DFT results

α-cristobalite SiO2(101) surface with 4.9 single silanol groups/nm², reaction O-AsCl2* + H2O → O-AsCl(OH)* + HCl (co-reactant's ligand exchange; following O-H* + AsCl3 → O-AsCl2* + HCl; the grafted As is bonded to one O of the surface), slab area 1.63 nm² per cell / HSE06-D3(BJ)//r2SCAN+rVV10 with a ωB97M-V cluster correction (remark: not checked against measurements) / adsorption energy before reaction (negative if bound) -0.77 eV / reaction energy (from the separated reactants to the separated products) 0.22 eV / reaction energy (from the separated reactants to the adsorbed products, before desorption) -0.14 eV / desorption energy of the gaseous product 0.36 eV
NH2/NH-terminated β-Si3N4(10-10) (4.5 NH2/nm², 4.5 NH/nm²), etch step (*N)2Si(OH)2 + H2O(g) → (*N)Si(OH)3 + *NH (H2O breaking the Si-N back bond; once the site has reacted with 1 H2O), supercell cross-section 1.32 nm² / HSE06-D3(BJ)//r2SCAN+rVV10 (remark: not checked against measurements) / adsorption energy before reaction (negative if bound) -0.62 eV / reaction energy (from the separated reactants to the product) -0.18 eV / reaction energy (from the separated reactants to the product, at the best site found) -0.45 eV
hydroxylated HfO2 (monoclinic) (-111), 2.3 terminal + 2.3 bridging OH/nm^2, reaction O-Ta(NMe2)4* + H2O → O-Ta(NMe2)3(OH)* + HNMe2 (co-reactant's ligand exchange; following O-H* + Ta(NMe2)5 → O-Ta(NMe2)4* + HNMe2; the grafted Ta is bonded to one O and one OH of the surface), periodic surface cell, 1.31 nm² / ωB97M-V//r2SCAN+rVV10 (remark: not checked against measurements) / adsorption energy before reaction (negative if bound) -1.07 eV / reaction energy (from the separated reactants to the separated products) -1.12 eV / reaction energy (from the separated reactants to the separated products, at the best site found) -1.47 eV / reaction energy (from the separated reactants to the adsorbed products, before desorption) -0.42 eV
Si(110), with one H on each top Si atom, etch step (*Si)(*SiH)2SiBr + Br2(g) → (*Si)(*SiH)SiBr2 + *SiHBr (Br2 breaking the Si-Si chain bond), 1.25 nm² cell / RPBE//r2SCAN+rVV10 (remark: not checked against measurements) / adsorption energy before reaction (negative if bound) 0.00 eV / reaction energy (from the separated reactants to the product, at the best site found) 0.46 eV
otherwise H-terminated Ge(001)-(2×1), reaction SiH2Br2(g) → SiH2Br* + Br* (dissociative adsorption) at the two atoms of one dimer (bare Ge and bare Ge), periodic surface cell, 2.56 nm² / HSE06-D3(BJ)//r2SCAN+rVV10 with a ωB97M-V cluster correction (remark: not checked against measurements) / adsorption energy before reaction (negative if bound) -0.59 eV / reaction energy (from the separated reactants to the product) -1.88 eV
fluorinated α-phase Al2O3(0001) with 10.2 F per square nanometre, ligand transfer F* + SiCl3(CH3) → Cl* + SiFCl2(CH3), which hands Cl to a top Al atom (originally bonded to 2 O and 2 F), 1.37 nm^2 surface supercell / HSE06-D3(BJ)//r2SCAN+rVV10 (remark: not checked against measurements; the starting site has a lower form) / adsorption energy before reaction (negative if bound) -0.56 eV / reaction energy (from the separated reactants to the separated products) -0.34 eV / reaction energy (from the separated reactants to the adsorbed products, before desorption) -0.58 eV / desorption energy of the gaseous product 0.25 eV
TiO2 (rutile, P4₂/mnm, clean (110) surface), ligand transfer O* + Hhfac → O-H* + hfac*, which hands hfac to a top Ti atom (originally bonded to 5 O), 1.15 nm^2 surface supercell / ωB97M-V//r2SCAN+rVV10 (remark: not checked against measurements; sensitive to the slab's thickness) / adsorption energy before reaction (negative if bound) -1.39 eV / reaction energy (from the separated reactants to the product) -1.41 eV / reaction energy (from the separated reactants to the product, in the surface's lowest form found) -2.34 eV
AlN(10-10) slab whose top Al atoms each carry one NH2 and whose top N atoms each carry one H, reaction N-AlMeCl* + H → N-AlCl* + CH4 (ligand's removal by a hydrogen atom; following N-H* + AlMe2Cl → N-AlMeCl* + CH4; the grafted Al is bonded to one N and one NH2 of the surface), slab area 0.93 nm² per cell / r2SCAN+rVV10 (remark: not checked against measurements) / adsorption energy before reaction (negative if bound) -0.13 eV / reaction energy (from the separated reactants to the separated products) -1.27 eV / reaction energy (from the separated reactants to the adsorbed products, before desorption) -1.44 eV / desorption energy of the gaseous product 0.17 eV
Si0.5Ge0.5(100)-(2×1):H (one H per dimer atom), etch step (*Ge)(*Si)(*SiH)GeF + HF(g) → (*Ge)(*SiH)GeF2 + *SiH (HF breaking the Ge-Si back bond), bond cleavage at the Ge initially bound to F (1.77 Å), Si (2.40 Å), Si (2.46 Å) and Ge (2.44 Å), the broken bond being 2.40 Å long, 1.22 nm² cell / HSE06-D3(BJ)//r2SCAN+rVV10 with a ωB97M-V cluster correction (remark: not checked against measurements; one random arrangement of the alloy) / adsorption energy before reaction (negative if bound) -0.52 eV / reaction energy (from the separated reactants to the product) -0.08 eV
clean (110) surface of InAs, reaction AlMe3 → AlMe2* + Me* (dissociative adsorption), periodic surface cell, 1.57 nm² / RPBE//r2SCAN+rVV10 (remark: not checked against measurements) / adsorption energy before reaction (negative if bound) -0.08 eV / reaction energy (from the separated reactants to the product) 0.15 eV / reaction energy (from the separated reactants to the product, at the best site found) -0.08 eV
clean (11-20) face of InN, reaction H2O(g) → OH* + H* (dissociative adsorption; OH goes to the In atom and H to the N atom) at two bonded surface atoms (bare In and bare N), periodic surface cell, 1.40 nm² / RPBE//r2SCAN+rVV10 (remark: not checked against measurements) / adsorption energy before reaction (negative if bound) -0.82 eV / reaction energy (from the separated reactants to the product) -1.07 eV